{"compound": "cubic RuIrZnSn", "space_group": "F4̄3m, No. 216", "method": "r2SCAN meta-GGA", "average Bader volume of Ru [Å3]": 16.5, "average Bader volume of Ir [Å3]": 19.3, "average Bader volume of Zn [Å3]": 10.4, "average Bader volume of Sn [Å3]": 13.9}
{"compound": "monoclinic aluminum oxide", "space_group": "P2₁/m, No. 11", "method": "r2SCAN meta-GGA", "effective mass of electrons along the crystallographic b axis [m_0]": 0.44, "me* at 5° from a [m_0]": 0.48, "electron effective mass along a direction 5° from the reciprocal axis c* [m_0]": 0.64}
{"compound": "orthorhombic In₄I₃Cl", "space_group": "Cmmm, No. 65", "method": "r2SCAN+rVV10", "CBM effective mass [m_0]": 0.30}
{"compound": "monoclinic Cs₃Pb₂US₆", "space_group": "C2/m, No. 12", "method": "r2SCAN+rVV10", "mean atomic volume [Å^3/atom]": 30.7}
{"compound": "orthorhombic CoGaGe", "space_group": "Pnma, No. 62", "method": "r2SCAN meta-GGA", "product of resistivity and electron mean free path along the least favourable axis [×10⁻¹⁶ Ω m²]": 21.8}
{"compound": "rhombohedral Zr₅Ga₂C₃", "space_group": "R3̄m, No. 166", "method": "r2SCAN meta-GGA", "electric field gradient (EFG) Vzz at gallium nuclei [×10²¹ V/m²]": -17.1, "Ga-site field-gradient asymmetry parameter": 0.00, "unsigned quadrupole coupling constant (QCC) of Ga [MHz]": 70.8, "highest Ga NQR frequency [MHz]": 35.4}
{"compound": "triclinic C₆H₁₈AsO₆P₃S₆", "space_group": "P1̄, No. 2", "method": "r2SCAN+rVV10", "electric field gradient (EFG) Vzz at arsenic nuclei [×10²¹ V/m²]": -9.87, "As-site field-gradient asymmetry parameter": 0.16, "unsigned quadrupole coupling constant (QCC) of As [MHz]": 74.2, "highest As NQR frequency [MHz]": 37.3}
{"compound": "trigonal PbPdUO₆", "space_group": "P3̄1c, No. 163", "method": "r2SCAN meta-GGA", "unsigned quadrupole coupling constant (QCC) of O [MHz]": 6.85, "highest O NQR frequency [MHz]": 2.00}
{"compound": "tetragonal LaPd₂Sb₂", "space_group": "P4/nmm, No. 129", "method": "r2SCAN meta-GGA", "density of states at the Fermi energy including spin-orbit interaction [per eV per atom]": 0.35}
{"compound": "La2MnSnSe5", "space_group": "Cmc21", "method": "r2SCAN+rVV10 shifted to the HSE06 gap", "calculated absorption threshold measured from the band-gap energy [eV]": 0.64, "direct optical absorption onset E_onset at 10 μm⁻¹ [eV]": 2.22, "direct absorption coefficient at 589 nm [per μm]": 6.6, "η_max of an ideal 0.5 μm thick solar cell (direct transitions only) [%]": 19.0}
{"compound": "orthorhombic Ba₂Ga₃Si", "space_group": "Fmmm, No. 69", "method": "r2SCAN meta-GGA", "average Bader volume of Ba [Å3]": 29.2, "average Bader volume of Ga [Å3]": 26.5, "average Bader volume of Si [Å3]": 29.3}
{"compound": "orthorhombic HoAu₃", "space_group": "Pmmn, No. 59", "method": "r2SCAN meta-GGA", "ratio of absorption cross-section to particle volume for a small sphere suspended in water at wavelengths of 400 to 700 nm [μm²/μm³]": 25, "ratio of absorption cross-section to particle volume for a small sphere suspended in water at wavelengths of 700 to 1350 nm [μm²/μm³]": 4.8}
{"compound": "rhombohedral Sb₃As", "space_group": "R3̄m, No. 166", "method": "r2SCAN+rVV10", "bare Drude plasma energy [eV]": 8.32, "lowest unscreened intraband plasma energy over electric-field directions [eV]": 8.17, "lowest plasmon energy [eV]": 5.45, "Q_LSP (−ε′/ε″) at 633 nm": 4.3, "opaque-surface solar absorptance α_sol [%]": 7, "light transmittance τv of a 10 nm layer [%]": 16}
{"compound": "rhombohedral Ag₄AuBr₅", "space_group": "R3m, No. 160", "method": "r2SCAN with spin–orbit coupling", "SOC-corrected r2SCAN band gap [eV]": 0.10}
{"compound": "α-chromium oxide hydroxide", "space_group": "R3m, No. 160", "method": "HSE06 hybrid DFT", "calculated smallest direct gap [eV]": 4.63}
{"compound": "monoclinic K₃PuZr₂Te₆", "space_group": "C2/m, No. 12", "method": "r2SCAN+rVV10", "mean atomic volume [Å^3/atom]": 33.0}
{"compound": "Ca2YSn9", "space_group": "P4/mmm", "method": "r2SCAN meta-GGA", "product of resistivity and electron mean free path along the least favourable axis [×10⁻¹⁶ Ω m²]": 15.4}
{"compound": "triclinic Ag₄P₃Se₄", "space_group": "P1̄, No. 2", "method": "r2SCAN meta-GGA", "electron effective mass at 26° from [111̄] [m_0]": 0.38, "electron effective mass at 17° from the normal to the ac plane [m_0]": 0.42, "electron effective mass at 4° from [101] [m_0]": 0.90}
{"compound": "hexagonal barium vanadium sulfide", "method": "r2SCAN meta-GGA", "optical dielectric constant (real part, 633 nm)": 7.5, "imaginary permittivity ε″ at 633 nm": 2.4}
{"compound": "h-magnesia", "method": "r2SCAN meta-GGA", "shortest Mg–O bond length [angstrom]": 2.01}
{"compound": "tetragonal ScIr₄Sn₆", "space_group": "I4̄2m, No. 121", "method": "r2SCAN meta-GGA", "Sc 3d partial density of states at the Fermi level per eV per Sc atom": 0.68, "Ir 5d partial density of states at the Fermi level per eV per Ir atom": 0.25, "Sn 5s partial density of states at the Fermi level per eV per Sn atom": 0.025, "Sn 5p partial density of states at the Fermi level per eV per Sn atom": 0.19}
{"compound": "tetragonal Ti₁₀VSb₅", "space_group": "I422, No. 97", "system": "Sb-121 Moessbauer spectrometry", "method": "r2SCAN meta-GGA", "average isomer shift relative to InSb [mm/s]": 2.31}
{"compound": "orthorhombic SrPd₂In₄", "space_group": "Pnma, No. 62", "method": "r2SCAN meta-GGA", "ħω_p [eV]": 4.21, "rms Fermi velocity ⟨v_F²⟩^(1/2) [×10⁵ m/s]": 6.18, "λ × ρ0 [×10⁻¹⁶ Ω m²]": 18.2, "smallest principal plasma frequency [eV]": 2.84, "max. plasma freq. [eV]": 5.64, "ρλ product along the best axis [×10⁻¹⁶ Ω m²]": 10.8}
{"compound": "Y4Pd12Si", "space_group": "Im-3m", "method": "r2SCAN meta-GGA", "Y 4d partial density of states at the Fermi level per eV per Y atom": 0.10, "Pd 4d partial density of states at the Fermi level per eV per Pd atom": 0.091, "Si 3p partial density of states at the Fermi level per eV per Si atom": 0.49}
{"compound": "orthorhombic ScCrSi", "space_group": "Pnma, No. 62", "method": "r2SCAN meta-GGA", "Sc 3d partial density of states at the Fermi level per eV per Sc atom": 0.44, "Cr 3d partial density of states at the Fermi level per eV per Cr atom": 0.33, "Si 3p partial density of states at the Fermi level per eV per Si atom": 0.13}
{"compound": "rhombohedral Zr₂AsP", "space_group": "R3m, No. 160", "method": "r2SCAN meta-GGA", "product of resistivity and electron mean free path along the least favourable axis [×10⁻¹⁶ Ω m²]": 147}
{"compound": "MgIrP", "space_group": "Pnma", "method": "r2SCAN meta-GGA", "electric field gradient (EFG) Vzz at magnesium nuclei [×10²¹ V/m²]": -0.50, "Mg-site field-gradient asymmetry parameter": 0.34, "unsigned quadrupole coupling constant (QCC) of Mg [MHz]": 2.42, "highest Mg NQR frequency [MHz]": 0.711, "electric field gradient (EFG) Vzz at phosphorus nuclei [×10²¹ V/m²]": 2.69, "P-site field-gradient asymmetry parameter": 0.91}
{"compound": "monoclinic SrRuGa₃", "space_group": "C2/m, No. 12", "method": "r2SCAN meta-GGA", "N(EF) [per eV per atom]": 0.073}
{"compound": "monoclinic MnGa₄O₈", "space_group": "C2/m, No. 12", "method": "r2SCAN+U shifted to the HSE06 gap", "refractive index for 589 nm light polarised at an angle of 6° to the a-axis": 1.98, "refractive index at 589 nm approximately along c*": 2.10, "index of refraction along b at a wavelength of 589 nm": 2.11}
{"compound": "trigonal KLiPbF₆", "space_group": "P3̄1c, No. 163", "method": "r2SCAN meta-GGA", "electron density-of-states effective mass [m_0]": 1.2, "effective conduction band density of states (300 K) [per cm³]": 3.4e+19, "energy separation to the next conduction band [eV]": 0.11, "hole mass [m_0]": 23, "hole DOS effective mass [m_0]": 45, "hole effective density of states (Nv) at 300 K [per cm³]": 7.5e+21}
{"compound": "hexagonal Ag₂SnV₃S₆", "space_group": "P6̄2m, No. 189", "method": "r2SCAN meta-GGA", "absolute value of the spin moment μS at the V site (SOC included) [μB]": 0.50}
{"compound": "monoclinic CoPt₂Se₆", "space_group": "C2/m, No. 12", "method": "r2SCAN+rVV10", "remark": "elastically unstable", "elastic stiffness C11 [GPa]": 61.6, "elastic stiffness C12 [GPa]": 23.2, "elastic stiffness C13 [GPa]": 24.8, "elastic stiffness C22 [GPa]": 133, "elastic stiffness C23 [GPa]": 58.2, "elastic stiffness C33 [GPa]": 128}